Simulation summary

- Cd6Ni (space group #148): SevenNet-l3i5 (machine-learned potential) lowest Γ-point phonon frequency excluding acoustic modes (imaginary reported as negative) 42.32 1/cm
- Cs5KP2 (space group #187): SevenNet-0 (machine-learned potential) lowest Γ-point phonon frequency excluding acoustic modes (imaginary reported as negative) 29.86 1/cm
- Sr2SnSb2 (space group #71): PET-OMAD-S (machine-learned potential) lowest Γ-point phonon frequency excluding acoustic modes (imaginary reported as negative) 63.45 1/cm
- SrNiH6 (space group #166): PBEsol lowest Γ-point phonon frequency excluding acoustic modes (imaginary reported as negative) 111.7 1/cm, relative permittivity ε_r (electronic contribution, averaged over directions) 5.882, strong-absorption edge at α = 10 × 10⁴ cm⁻¹ 2.280 eV, n at 589 nm 3.256, imaginary part of the refractive index at 589 nm 0.045, n at 193 nm 1.759
- SrLa2Zn3Ag3 (space group #189): PET-OMat-S (machine-learned potential) lowest Γ-point phonon frequency excluding acoustic modes (imaginary reported as negative) 62.09 1/cm
- KHgBr3 (space group Pm-3m): PET-OMAD-S (machine-learned potential) lowest Γ-point phonon frequency excluding acoustic modes (imaginary reported as negative) -32.23 1/cm
- PbCd3SeTe3 (space group #160): PET-OMAD-S (machine-learned potential) lowest Γ-point phonon frequency excluding acoustic modes (imaginary reported as negative) 16.76 1/cm
- PdRu8 (space group #139): HSE06 lowest Γ-point phonon frequency excluding acoustic modes (imaginary reported as negative) 116.5 1/cm
- CuC2N3 (space group #63): MACE-MPA-0+D3(BJ) (machine-learned potential) (remark: doubtful: it relaxed to a cell whose proportions differ from the given one's by over 8%) lowest Γ-point phonon frequency excluding acoustic modes (imaginary reported as negative) 31.57 1/cm
- Sr2ReCdO6 (space group #225): SevenNet-l3i5 (machine-learned potential) lowest Γ-point phonon frequency excluding acoustic modes (imaginary reported as negative) -173.8 1/cm
- FePtF6 (space group R-3): SevenNet-l3i5 (machine-learned potential) lowest Γ-point phonon frequency excluding acoustic modes (imaginary reported as negative) 85.89 1/cm
- CaAsP2 (space group P-1): PET-OMAD-S (machine-learned potential) lowest Γ-point phonon frequency excluding acoustic modes (imaginary reported as negative) 70.71 1/cm